Computed values

With r²SCAN, we obtain for an O atom (bonded to 2 In and 1 Ga; 3.89 Å from the defect) at an O vacancy (charge +2; the missing O was bonded to 1 In and 2 Ga; nearest metals Ga at 1.9 Å, Ga at 2.1 Å, In at 2.4 Å, In at 3.4 Å and In at 3.6 Å) in amorphous indium gallium oxide with an atomic In:Ga ratio of 1:1 (remark: not checked against measurements; a learned potential made the glass; without the cell's charged background, about 0.2 eV higher per unit of positive charge; with the core hole its sign may differ) an initial-state O 1s binding-energy shift (relative to its element's mean in the defect-free film) of 0.07 eV and an initial-state O 1s binding-energy shift (relative to the same atom without the defect) of 0.06 eV. With harmonic transition-state theory on r2SCAN+rVV10//rev-vdW-DF2, we obtain for the reaction NiCp2* + H* → Ni(Cp)* + CpH* on Ni/Si-terminated NiSi(111) precovered with 2.6 H per nm² (surface cell area 1.54 nm²) (remark: the same calculation in rev-vdW-DF2 missed its lab check on clean surfaces' barriers; the layer rearranges into a higher form than its reference, and a lower one may exist; the path may rise further; the barrier may be too low, as DFT didn't follow the whole path; only an estimate, as no saddle converged; may be too fast, as any rise to the separated fragments isn't counted) a log10 of the forward rate constant in s⁻¹ (200 °C, per site at unit coverages) of 2.3, a log10 of the forward rate constant in s⁻¹ (300 °C, per site at unit coverages) of 4.2 and a log10 of the forward rate constant in s⁻¹ (400 °C, per site at unit coverages) of 5.5. With r2SCAN molecular dynamics, we obtain for the recoil ejection of F from the surface of alpha-cristobalite SiO2 (101) (fluorine coverage: 4.9 atoms/nm²) (kick 50° from the outward normal at a random open azimuth to the outermost F, which has 1 F-Si bond to the surface, 1.63 nm² cell at 0 K, single trajectory after a 8.901 eV recoil) a rise of the F (at 10.42 fs) of 0.54 Å, a rise of the F (at 26.93 fs) of 1.03 Å, a rise of the F (at 54.54 fs) of 1.54 Å, a rise of the F (at 78.94 fs) of 2.00 Å and a rise of the F (at 106.19 fs) of 2.54 Å. Calculations on H absorbed interstitially below the TiN(100) surface (H in its lowest-energy position at depths up to 2.15 Å, 1.4 atoms nm⁻²) with rev-vdW-DF2 yield a height of H above the clean surface's top atoms of -0.43 Å, a distance from H to the nearest N of 1.06 Å, a distance from H to the nearest Ti of 1.91 Å and a Bader charge of H of 0.11 e. With r²SCAN, we obtain for an O atom (bonded to 2 Ga and 1 Zn at 1.83 to 2.14 Å) in amorphous In-Ga-Zn-O (In:Ga:Zn = 2:1:3) (quenched sample no. 3, free of defects) (remark: such values missed their lab check; a learned potential made the glass) a quadrupole coupling C_Q of ¹⁷O of 3.31 MHz and a field-gradient asymmetry η of 0.76. With r2SCAN+rVV10, we obtain for an MFM capacitor at V = 0 (film: Pca21 ZrO2 (111), both electrodes: Ru (0001)) (6 cation planes thick, hcp Ru strained to fit the film, abrupt single-domain model, polarization counted from cubic fluorite, with 1/2 O removed for each outermost cation at its top interface, at the top electrode) (remark: this method missed its lab check; includes any change in the interface's bonding) a change in the electron barrier on polarization switching (pointing away from the electrode minus toward it) of 0.01 eV and an effective screening length of 0.001 Å. With ωB97M-V/SMD//B3LYP-D4 with 12 explicit outer waters, we obtain for the aqueous reduction [VOF2(H2O)3] + H⁺ + e⁻ → [VF2(OH)(H2O)3] (remark: the method's mean absolute error on like measurements is 0.19 V) a standard reduction potential vs SHE of 0.67 V. With rev-vdW-DF2, we obtain for TaCl5 adsorbed on bare Al(111) (coverage 0.91 per nm², intact) a shortest bond from adsorbate Ta to surface Al of 2.76 Å. Calculations on the surface reaction IrCl(CO)3* → Ir(CO)3* + Cl* over IrSi(011), Si-terminated, axes b < a < c, with a preadsorbed H density of 10.2 per nm² (surface cell area 1.57 nm²) with harmonic transition-state theory on r2SCAN+rVV10//rev-vdW-DF2 (remark: the same calculation in rev-vdW-DF2 missed its lab check on clean surfaces' barriers; the layer rearranges into a higher form than its reference, and a lower one may exist; may be too fast, as any rise to the separated fragments isn't counted) yield a log10 of the forward rate constant in s⁻¹ (200 °C) of 6.2, a log10 of the forward rate constant in s⁻¹ (300 °C) of 7.1 and a log10 of the forward rate constant in s⁻¹ (400 °C) of 7.6. With PBEsol on HSE06 geometries, we obtain for Hf-site La next to Hf-site La (La_Hf–La_Hf) in HfO2 in Pca21 (charge -1, spin 1/2, about C1 symmetry, nucleus: La with 8 O at 2.21 to 3.02 Å, part of the defect, 4.72 Å from the atom with the most spin) (remark: this charge is never the stable one; the defect's images may have set the spin's place; the electron may be partly the host's own; the isotropic part lacks core polarization) an isotropic ¹³⁹La hyperfine coupling a of 20.9 MHz and an axial ¹³⁹La hyperfine coupling b (A∥ = a + 2b) of 19.8 MHz. With harmonic transition-state theory on r2SCAN+rVV10//rev-vdW-DF2, we obtain for Rh(CH2CHCH2)3* dissociation to Rh(CH2CHCH2)2(CH2CHCH)* + H* on H/Rh(211) with an initial coverage of 11.2 H atoms/nm² (surface cell area 1.78 nm²) (remark: the same calculation in rev-vdW-DF2 missed its lab check on clean surfaces' barriers; only an estimate, as no saddle converged; the slab's lower magnetic state isn't used; may be too fast, as any rise to the separated fragments isn't counted) a log10 of the forward rate constant in s⁻¹ (200 °C) of 12.1, a log10 of the forward rate constant in s⁻¹ (300 °C) of 12.4 and a log10 of the forward rate constant in s⁻¹ (400 °C) of 12.6. Calculations on the second transition state in the aqueous cleavage of the Si-O bond of Si(OH)3-OC2H5 (a cluster model of deposited SiO2) by water (3 further explicit waters, in pure water, associative path; at this point: 2 H transfers) with B3LYP-D4/C-PCM yield a Si-O distance (bond to the leaving group) of 1.744 Å and a magnitude of the imaginary frequency of 687 cm-1. Calculations on the reaction Ti(N(CH3)2)3(Cp)* → Ti(N(CH3)2)2(Cp)* + N(CH3)2* on Si-terminated C54-TiSi2(111) precovered with 17.6 Ti per nm² (surface cell area 1.82 nm²) with rev-vdW-DF2 (remark: this method missed its lab check on clean surfaces' barriers; the surface itself rearranges; it binds differently on the clean surface) yield an energy of the transition state less that on the clean surface, both relative to the gas of -2.53 eV. With rev-vdW-DF2, we obtain for a parallel bilayer of CdI2-type ZnBr2 on SnSe2 in AbC CaB stacking (sites lettered from the bottom, anions in capitals, strained to a common lattice) (remark: not checked against measurements) an electrostatic potential step (vacuum above minus below) of 64.9 mV. Calculations on the reaction O-H* + Al2Cl6 → O-Al2Cl5* + HCl (first ligand exchange) on hydroxylated α-Al2O3(0001), with 15.3 bridging OH per nm² (1.37 nm² supercell) with transition-state theory on rev-vdW-DF2//r2SCAN+rVV10 (remark: r2SCAN+rVV10 missed its lab check on barriers; a barrierless path may exist; a higher saddle may lie on the way) yield a log10 of the rate constant of crossing the barrier in s⁻¹ (from the adsorbed state, 100 °C) of -0.2, a log10 of the rate constant of crossing the barrier in s⁻¹ (from the adsorbed state, 200 °C) of 2.6, a log10 of the rate constant of crossing the barrier in s⁻¹ (from the adsorbed state, 300 °C) of 4.5 and a log10 of the rate constant of crossing the barrier in s⁻¹ (from the adsorbed state, 400 °C) of 5.8. Calculations on V_O with NH added, near the amorphous SiO2/amorphous InGaZnO4 interface (a-SiO2 side of interface 1, d = 0.3 Å) with r²SCAN (remark: one site in one model; a metastable level in HSE06; the passivant doesn't stay bonded at the defect; the same calculation in HSE06 missed its lab check) yield a transition level above valence band of amorphous InGaZnO4 (+1/0) of 0.90 eV. With LAK ΔSCF on r2SCAN geometries, we obtain for an O atom (neighbours Zn at 1.96 Å (which has 4 O), Zn at 2.00 Å (4 O), In at 2.14 Å (5 O), In at 2.35 Å (6 O)) in amorphous In-Ga-Zn-O (In:Ga:Zn = 5:1:6) (quenched sample no. 5, free of defects) (remark: not checked against measurements; a learned potential made the glass) a core-level O 1s binding-energy shift (relative to its element's mean in the defect-free film) of 0.06 eV. Calculations on the reaction O-Ti(OiPr)3* → O-TiH(OiPr)2* + Me2C=O (β-hydride elimination; following O-H* + Ti(OiPr)4 → O-Ti(OiPr)3* + iPrOH; the grafted Ti is bonded to one O and one OH of the surface) on hydroxylated anatase TiO2(001), with 4.7 terminal OH per nm² (1.28 nm² cell) with transition-state theory on HSE06-D3(BJ)//r2SCAN+rVV10 (remark: not checked against measurements; the products lie above the transition state; the saddle may be that of another motion) yield a log10 of the rate constant of crossing the barrier in s⁻¹ (100 °C) of -15.9, a log10 of the rate constant of crossing the barrier in s⁻¹ (200 °C) of -9.8, a log10 of the rate constant of crossing the barrier in s⁻¹ (300 °C) of -5.8 and a log10 of the rate constant of crossing the barrier in s⁻¹ (400 °C) of -2.9. With r²SCAN, we obtain for an O atom (bonded to 1 In and 2 Ga; 2.82 Å from the defect) at interstitial H (charge -1; as H on metal; nearest metals Zn at 1.7 Å, In at 1.9 Å, Zn at 2.5 Å, Ga at 2.9 Å and In at 3.2 Å) in amorphous In-Ga-Zn-O (In:Ga:Zn = 5:1:3) (remark: not checked against measurements; a learned potential made the glass; usually not the lowest form at this charge; without the cell's charged background, about 0.2 eV higher per unit of positive charge; with the core hole its sign may differ) an initial-state O 1s binding-energy shift (relative to its element's mean in the defect-free film) of 0.56 eV and an initial-state O 1s binding-energy shift (relative to the same atom without the defect) of -0.04 eV. Calculations on an ordered monolayer of the amine C8H19N (R-NH2 → RNH2*, R = octyl) on bare Ir(111) (5.24 molecules per nm², 1 per cell) with r2SCAN+rVV10 on rev-vdW-DF2 geometries (remark: not checked against measurements; a thicker slab probably binds a little more strongly) yield a reaction energy per molecule (from the uncoated surface and the gas, negative if favourable) of -1.66 eV. With HSE06 on r2SCAN geometries, we obtain for heavily Be-doped 4H-SiC (P6_3mc) with 6.25% substitution on the C sublattice (3.0×10²¹ cm⁻³) (periodic supercell, dopant charge state q = 0, k site next to 4 Si, undoped r2SCAN cell parameters, site point group 3m, SOC not included) (remark: not checked against measurements; another form is close in energy, and other methods may prefer it; the valence band edge is ill-defined) a shift on doping of the lowest level into which the valence band edge splits (majority spin) of -0.175 eV, a spectral weight of the lowest level into which the valence band edge splits (majority spin) of 68 %, a shift on doping of the second-lowest level into which the valence band edge splits (majority spin) of 2.640 eV and a spectral weight of the second-lowest level into which the valence band edge splits (majority spin) of 21 %. Calculations on the reaction Ru(C2H5)Cp(CO)2* → Ru(cyclo[CCHCHCHCH])(C2H5)(CO)2* + H* on Ru(10-15) with harmonic transition-state theory on optB88-vdW//rev-vdW-DF2 (remark: the same calculation in rev-vdW-DF2 missed its lab check on barriers; an adsorbate's ring lies on the surface, and has nearly left its metal) yield a log10 of the backward rate constant in s⁻¹ (300 °C, per site at unit coverages) of -4.2. Calculations on the band of the Ge-H stretch of GeH bonded to three Ge (4 modes per cell) at the reacting site after the step S-H* + HfCl4 → S-HfCl3* + HCl on (SH + H)/Ge(100)-(2×1) with one pair on every dimer and all pairs oriented alike along the row (cell area 1.3 nm²) with PBEsol (remark: the product may have lower forms) yield a mean length of the stretching bonds of 1.542 Å. With r2SCAN+rVV10, we obtain for zb-AlN:Be,Hf with Be on 25% and Hf on 25% of cation sites (stress-free, Al24Be12Hf12N48 SQS supercell, one configuration) an effective coordination number of Al of 4.0, a mean bond length of Al of 1.897 Å, an effective coordination number of Hf of 4.0, a mean bond length of Hf of 2.032 Å, an effective coordination number of Be of 3.7 and a mean bond length of Be of 1.820 Å. With r2SCAN+rVV10 on rev-vdW-DF2 geometries, we obtain for an ordered monolayer of the carboxylic acid C13H26O2 (R-COOH → RCOO* + ½ H2, R = dodecyl) on bare Ni(111) (4.81 molecules per nm², 1 per cell) (remark: not checked against measurements; uncertain by about 0.2 μB) a change in the ferromagnetic slab's spin moment on coating of 0.0 μB per molecule. Calculations on a Ga atom (bonded to 4 O; 2.89 Å from the defect) at interstitial H (charge -1; as a hydroxyl; nearest metals Zn at 2.2 Å, Zn at 2.4 Å, Zn at 2.4 Å, Zn at 2.4 Å and Zn at 2.7 Å) in amorphous gallium zinc oxide with an atomic Ga:Zn ratio of 1:2 with r²SCAN (remark: such values missed their lab check; a learned potential made the glass; metals trap two of the electrons, and in HSE06 such forms are almost never as stable as charge +1; includes a lasting rearrangement of the glass) yield a quadrupole coupling C_Q of ⁷¹Ga of 15.6 MHz and a field-gradient asymmetry η of 0.65. Calculations on the ligand-exchange pathway from RuF5 + GeH4 to RuHF4 + GeH3F in the gas phase with ωB97X-D3(BJ) yield a Ru-H distance (new bond in the first product) of 1.55 Å, a Ru-H Mayer bond order (new bond in the first product) of 0.93, a Hirshfeld charge on the Ru in the first product of 0.88 e, a Ge-F distance (new bond in the second product) of 1.75 Å, a Ge-F Mayer bond order (new bond in the second product) of 0.92 and a Hirshfeld charge on the Ge in the second product of 0.41 e. With r2SCAN with HSE06 band edges, we obtain for O-site Se (Se_O) in ordered Hf0.5Zr0.5O2 in Cmmm (site 4j, neighbors 2 × Hf + 1 × Zr, mean distance 2.10 Å) (remark: an unsure finite-size correction; such peaks were too low in GaN) an emission peak if radiative (electron capture at charge +6) of 1.22 eV. Calculations on an O atom (bonded to 3 Hf at 1.98 to 2.13 Å; 3.4 Å from the defect's centre; 4.3 Å into the monoclinic HfO2(001) from the electrode's outer plane) at Nb on Hf's site (2.2 Å into the monoclinic HfO2(001) from the electrode's outer plane) in a stack of Ti3AlC(001)/m-HfO2(001)/Ti3AlC(001) stack with PBEsol ΔSCF on r2SCAN geometries (remark: atoms' shifts narrowly missed their lab check; one small model of the interface; the stack's own moments are left out) yield a core-level O 1s binding-energy shift (relative to the same atom without the defect) of -0.77 eV, an initial-state part of the O 1s shift (relative to the same atom without the defect) of -0.81 eV and a final-state (screening) part of the O 1s shift (relative to the same atom without the defect) of 0.04 eV. With rev-vdW-DF2, we obtain for an adlayer of CHC on Al/Cu-terminated η2-CuAl(001) (axes b < c < a) (1.23 nm² cell) (remark: the surface itself rearranges; at best metastable in rev-vdW-DF2; may be far too high, as forms that rebuild the surface were set aside) a work function (12.2 per nm²) of 3.34 eV and a mean Bader charge per adsorbate (12.2 per nm²) of -1.14 e. With r²SCAN, we obtain for near-interfacial O_i defect in an a-HfO2/a-In2O3 stack (z = 6.8 Å into a-In2O3 (z = 0 at interface 1), bonding neighbors: q = +2, 1 In + 2 O, and q = -2, 4 In) (remark: one site in one model; includes a wider rearrangement of the stack; the defect moves or rebonds away from this site; not converged with the cell's size; its depth differs with its charge; the same calculation in HSE06 missed its lab check) an effective correlation energy U (charge 0) of 1.38 eV and an effective correlation energy U (charge -1) of -1.02 eV. With PBE0-D3(BJ)//ωB97X-D3(BJ), we obtain for the gas-phase ligand exchange Mo(CH2CHCH2)Cp(CO)2 + SiH(CH3)3 → MoHCp(CO)2 + Si(CH2CHCH2)(CH3)3 (remark: not checked against measurements) a reaction enthalpy at 298 K of 143.6 kJ/mol.